Calculated properties

- SrGe2 in I41/amd: r²SCAN density 5.07 g/cm³, cohesive energy 3.72 eV/atom, states at Fermi level 0.363 per eV per atom
- Nb12Se25Ti in No. 6: r2SCAN+rVV10 density 5.27 g/cm³, energy above competing phases 50 meV/atom, cohesive energy 5.04 eV/atom, states at Fermi level 0.31 per eV per atom
- Sr7HgTe7 in P4/nmm: r²SCAN density 5.09 g/cm³, energy above competing phases 26 meV/atom, cohesive energy 3.80 eV/atom
- InTe2Ti in No. 166: r2SCAN+rVV10 density 6.30 g/cm³, energy above competing phases 84 meV/atom, cohesive energy 3.72 eV/atom, states at Fermi level 0.12 per eV per atom